Simulation summary

* TiSn2SSe5 (P3m1): HSE06 calculated direct band gap 1.154 eV
* Au$_2$CdGeS$_3$Se (Cm): r²SCAN formation energy -0.29 eV atom⁻¹
* Cs2LaRuO6 (Fm-3m): PBEsol formation energy -1.81 eV atom⁻¹
* C$_{10}$H$_4$Bi$_2$S$_2$ (P2$_1$/c), ε$_{biax}$ = +2% in the (001) plane, all other strains zero: r2SCAN+D3(BJ) density of states N(E) averaged over approximately E$_F$ ± 0.4 eV 0.096 states/eV per atom, elastic strain energy 2.321 meV/atom, average in-plane stress (σ$_{xx}$ + σ$_{yy}$)/2 (tensile > 0) 1.248 GPa
* MgPd$_6$Ga (P4/mmm): TASK calculated band-gap energy 0.00 eV
* MgCd$_4$Zn$_3$S$_8$ (P3m1), +0.8% uniaxial strain parallel to [0001]: r²SCAN CBM effective mass 0.20 m_e
* PdCoNi6 (Pmm2): MACE-MPA-0 (machine-learned potential) (remark: without LO-TO splitting) highest optical phonon frequency at Γ 270 cm^-1
* VCo$_2$Pb (Fm$\bar{3}$m): HSE06 (remark: doubtful: the cell isn't fully relaxed) formation energy 0.14 eV atom⁻¹
* IrGe$_4$ (P3$_1$21), +2% uniaxial strain parallel to [11$\bar{2}$0]: r2SCAN+SOC calculated band-gap energy 0.00 eV
* Cd$_3$Se$_2$Te (P$\bar{3}$m1): LDA (VWN) density of states N(E) averaged over approximately E$_F$ ± 0.2 eV 0.291 states/eV per atom
* Sn$_7$Si$_2$C$_3$ (P3m1), under 6 GPa pressure: r²SCAN density of states N(E) averaged over approximately E$_F$ ± 0.4 eV 0.350 states/eV per atom
* Mn$_2$Ga$_2$Si (P$\bar{3}$m1), spin-unpolarized: vdW-DF2 (remark: doubtful: it includes the strain energy of another functional's geometry) ΔE vs. FM start 334.7 meV per Mn atom
* ScTi$_3$Bi$_2$P$_2$ (P3m1), ordered, space group P3m1, 26% unlike pairs: HSE06 (remark: doubtful: it includes the strain energy of another functional's geometry) energy measured from that of the P3m1 ordering with an unlike-pair fraction of 24% -1.954 meV/atom
* Pb3ZnSTe3 (R3m): PBEsol (remark: without LO-TO splitting) highest optical phonon frequency at Γ 208 cm^-1
* TiMoSe$_4$ (Cm): r2SCAN-L density of states N(E) averaged over approximately E$_F$ ± 0.2 eV 0.602 states/eV per atom
* SrAg$_2$ (P6/mmm): r²SCAN bulk modulus 42 GPa
* Co3Ag2Cu (C2/m): PBEsol atomic volume 12.8 Å^3/atom
* V$_2$N (P4$_2$/mnm): PBEsol+DMFT maximum dynamically screened moment of a d shell in the paramagnetic state 0.251 μ_B, maximum short-time (τ = 0) d-shell moment 1.829 μ_B, mass enhancement factor 1.346
* AuGaO$_2$ (P6$_3$/mmc): r²SCAN calculated band-gap energy 0.24 eV
* Y5Mo2S12 (C2/m): r²SCAN density of states N(E) averaged over approximately E$_F$ ± 0.4 eV 0.317 states/eV per atom
* Nb4ZrC4 (I4/m): r²SCAN density of states N(E) averaged over approximately E$_F$ ± 0.2 eV 0.441 states/eV per atom
* Ag$_3$BiSe$_4$ (P$\bar{4}$3m): PBEsol formation energy -0.03 eV atom⁻¹
* Ir$_7$Ge$_2$Si$_2$ (P3m1): PET-MAD-S 1.6 (machine-learned potential) atomic volume 15.1 Å^3/atom
* Ga$_2$Al$_2$N$_3$P (R3m), biaxial ε$_∥$ = +1%, (0001) plane: PBEsol calculated band-gap energy 0.00 eV